Calculated properties

1. Sr2RhPd3Sb4 in P-4m2: r2SCAN occupation n_4d per Rh atom 8.6, occupied Rh 4d band center relative to the Fermi level -2.25 eV, occupation n_4d per Pd atom 9.4, occupied Pd 4d band center relative to the Fermi level -3.41 eV, occupation n_5s per Sb atom 1.7, occupied Sb 5s band center relative to the Fermi level -9.77 eV